Simulation summary

compound  symmetry  method  bulk modulus [GPa]
triclinic MgAl₂Si₆O₁₆  P1  r2SCAN  40
MoCo2B4  Immm  r2SCAN  322
cubic Fe₂Pt₂O₇  Fd3̄m  r2SCAN+U  228
rhombohedral SrCa₂Zn₂Ga₂  R3̄m  r2SCAN  34
orthorhombic ZrNb₂Mo₂  Cmcm  r2SCAN  173
orthorhombic GaVO₃  Cmcm  r2SCAN+U  205
monoclinic La(SH)₂Br  P2₁/m  r2SCAN  31
monoclinic C₆H₁₃CdNO₉  P2₁  r2SCAN+rVV10  29
monoclinic Cs₈In₂O₇  P2₁/c  r2SCAN+rVV10  35
Sc3PdSe  Cmcm  r2SCAN  83
Ca3Cu4Si4  Immm  r2SCAN  82
VW5Cr4  P4/mmm  r2SCAN  292
monoclinic ZnMnAl₄Se₈  C2  r2SCAN  42
monoclinic Ti₄VPd  C2/m  r2SCAN  133
tetragonal Ca₅Sn₂Bi  I4/mcm  r2SCAN  36
tetragonal TaV₂W₃  P4/mmm  r2SCAN  256